Calculated properties

Compound & System & Theory & Remark & Ionization potential [eV] \\
\hline
ReVSe₄ & ultrathin sheet & r2SCAN meta-GGA & - & 5.35 \\
ordered W₀.₅Mo₀.₅O₃ & ultrathin sheet, biaxially strained in plane by +0.8% & DFT-LDA & doubtful & 8.26 \\